MACE-MPA-0 (machine-learned potential) predicts that Ge_B in Ba2AgB2O6 [C2/m, No. 12] (substituted fraction x = 1/6) has a substitution energy E_sub of 1.84 eV. rVV10 predicts that a sheet of UO2F2 [R-3m] (2 layers) has an ionization potential of 9.05 eV. r2SCAN predicts that the (001) surface plane of RhAsS [P2_13, No. 198] (film 14.4 angstroms in thickness) has a conduction band minimum below the vacuum level of 4.76 eV. HISS predicts that Sc substituting for Ge in Y5Ge3 [P63/mcm] (16.7% Sc) has a density of states N(E) averaged over approximately EF ± 0.4 eV of 0.559 states/eV per atom.